Computed values

crystal  symmetry  case  functional  remark  result
gas-phase dissociation GeCl4(NMe3) → GeCl4 + NMe3  -  -  B2GP-PLYP-D3(BJ)//ωB97X-D3(BJ)  not checked against measurements  D_0 0.30 eV
amorphous InGaZnO4  -  O atom (bonded to 2 Ga and 2 Zn at 1.82 to 2.35 Å), defect-free, quenched sample 5  r²SCAN  such values missed their lab check; a learned potential made the glass; the sign means little, as η is near 1  C_Q(¹⁷O) -2.91 MHz; η (EFG) 0.95
clean (0001) facet of Co  -  reaction Ru(tmm)(CO)3 → Ru(tmm)(CO)2* + CO* (Ru(tmm)(CO)3 = tricarbonyl(trimethylenemethane)ruthenium) at a full inhibitor layer of aniline (bound by aniline → C6H6N* + ½ H2; 2.0 per nm²), less one molecule per cell,, 1.47 nm² supercell  rev-vdW-DF2//r²SCAN+rVV10  not checked against measurements  reaction energy to the adsorbed products, relative to the separated reactants -3.43 eV
amorphous HfO2 film surface with an areal OH density of 6.7/nm²  -  reaction O-[C3H9Si]* + Hf(MeCp)2Me2 → O-Hf(MeCp)2Me* + [C3H9Si]Me (Hf(MeCp)2Me2 = dimethylbis(methylcyclopentadienyl)hafnium) at a full inhibitor layer of (dimethylamino)trimethylsilane (bound by SiMe3(NMe2) + H* → SiC3H9* + C2H7N; 2.5 per nm²), less one molecule per cell,, 10 Pa gas pressure, 1.19 nm² cell  transition-state theory on HSE06-D3(BJ)//r²SCAN+rVV10  not checked against measurements; a higher saddle may lie on the way; an unconfirmed saddle; one patch of a glass that a learned potential made; with estimated vibrations  log10 of the forward rate constant from the adsorbed state (s⁻¹) at 250 °C -22.3
a-SiO2 with 4.1 surface OH sites per nm²  -  etch step (*O)2SiCl2 + HCl(g) → (*O)SiCl3 + *OH (HCl breaking the Si-O back bond; once the site has reacted with 1 HCl), at the Si atom initially bonded to two O (1.60, 1.61 Å) and two Cl (2.03, 2.04 Å), 1.61 Å bond cleaved, 1.45 nm² surface cell  transition-state theory on rev-vdW-DF2//r²SCAN+rVV10  r2SCAN+rVV10 missed its lab check on barriers; one patch of a glass that a learned potential made; one site of one small amorphous model; the surface is metastable, as it has a lower form  log10 reaction rate (s⁻¹ per free site, from gas, 1 Torr, 25 °C) -13.5; log10 reaction rate (s⁻¹ per free site, from gas, 1 Torr, 250 °C) -6.8; log10 reaction rate (s⁻¹ per free site, from gas, 1 Torr, 600 °C) -3.2; log10 of the rate constant in s⁻¹ for passage from the adsorbed state through the TS at 25 °C -9.9; log10 of the rate constant in s⁻¹ for passage from the adsorbed state through the TS at 250 °C -0.7; log10 of the rate constant in s⁻¹ for passage from the adsorbed state through the TS at 600 °C 4.2
initially bare NiAl(110), after adsorbing 8.7 I per nm²  -  0.92 nm² cell  rev-vdW-DF2//r²SCAN+rVV10  a rebuilt layer, which a real surface needn't reach; r2SCAN+rVV10 missed its lab check on level shifts  electronic work function 5.13 eV; work function shift with respect to the unmodified surface 0.25 eV
the gas-phase dissociative ionization e⁻ + CrOCl4 → CrCl4 + O⁺ + 2 e⁻  -  -  r²SCAN-D4//ωB97X-D3(BJ)  not checked against measurements  thermochemical reaction threshold ΔE(0 K) 16.18 eV
gas-phase reaction Si2H6 → 2 SiH3  -  -  a collision-limit estimate on PBE0-D3(BJ) with Lindemann falloff  not checked against measurements  decadic logarithm of the maximum rate coefficient in s⁻¹ at 300 °C in 100 Pa of N2 -10.7
diamond cubic Si  Fd-3m  Gd on Si's site, charge +1, Gd relaxed off the site, no free-carrier scattering  r²SCAN + T-matrix and Boltzmann transport  this method missed its lab check on dopants that give free carriers; rough, as it's largely extrapolated to long waves  lattice thermal conductivity at 300 K for a defect concentration of 1 × 10²¹ cm⁻³ 12.8 W/mK
wurtzite AlN with O on 6.25% of the anion sites and compensating vacancies on 2.08% of the cation sites  -  (0001) film at +1% biaxial strain, Al47N45O3 cell  r²SCAN  not checked against measurements  lattice constant a 3.139 Å; cell length c 4.940 Å
neutral Se atom interacting with a neutral Cd atom in vacuum  -  unrestricted formalism, lowest electronic state obtained  scalar-relativistic LDA  unlike r2SCAN's  2M_S at R = 0.4 Å 2
amorphous Ga-Zn-O with Ga:Zn = 2:1  -  Ga atom (neighbours O at 1.84, 1.88, 1.90 and 1.92 Å; nearest metal Ga at 3.02 Å; 6.54 Å from the defect) at an O vacancy (charge +1; the missing O was bonded to 3 Ga; nearest metals Ga at 1.5 Å, Ga at 2.2 Å, Ga at 2.6 Å, Zn at 3.3 Å and Ga at 3.3 Å)  LAK on r²SCAN geometries  not checked against measurements; a learned potential made the glass; the isotropic part lacks core polarization; this form is never the stable one in HSE06  ⁶⁹Ga isotropic HFC constant 157 MHz; ⁶⁹Ga principal HFCC (smallest in magnitude) 152 MHz; gallium-69 principal hyperfine parameter A of intermediate magnitude 152 MHz; principal value of A(⁶⁹Ga) with the largest magnitude 168 MHz
Br atom loss from gaseous InFBr to form InF  -  -  B2GP-PLYP-D3(BJ)//ωB97X-D3(BJ)  not checked against measurements  D_0 1.21 eV
clean Mo(110) single-crystal surface  -  ordered monolayer of the phosphonic acid C8H19O3P (R-PO(OH)2 → RPO3H* + ½ H2, R = octyl), molecules packed at 4.77 per nm², 1 to a cell  r²SCAN+rVV10 on rev-vdW-DF2 geometries  not checked against measurements  reaction energy per molecule relative to the uncoated surface and gas-phase molecules (negative = favorable) -3.69 eV; work function Φ of the uncoated substrate 4.76 eV
2H-MoS2 (space group P63/mmc) with As replacing 2.08% of the S atoms (7.7×10²⁰ cm⁻³)  -  neutral dopants periodically arranged in the layered bulk, cell fixed to the undoped r2SCAN+rVV10 one, spin-orbit interaction omitted  LAK on r²SCAN+rVV10 geometries  the same calculation in HSE06 missed its lab check  m*_h,opt 0.884 m_e; plasma energy E_p without background dielectric screening 1.09 eV
β-Si3N4(0001) with 6.0 × 10¹⁴ NH2/cm² and 6.0 × 10¹⁴ NH/cm²  -  etch step (*N)2ZrF2 + H2O(g) → (*N)ZrF2(OH) + *NH (H2O breaking the Zr-N back bond; once the site has reacted with 1 HF; Zr in place of the reacting Si atom; the site also has a dative bond to *NH; the site also has a dative bond to *NH2), 1.50 nm² surface cell  r²SCAN+rVV10  not checked against measurements; other bonds change too  reaction energy at the most favourable site found (product relative to separated reactants) -0.95 eV